{"compound": "Sr2LaNbN4", "space_group": "Pmn21", "system": "at 300 K", "method": "DFT (r2SCAN)", "size of cubic forces relative to harmonic forces in per cent for classical thermal motion": 14, "percentage contribution of four-phonon processes to the scattering of heat-carrying phonons": 4, "coherences' conductivity κC as a percentage of total lattice thermal conductivity": 3}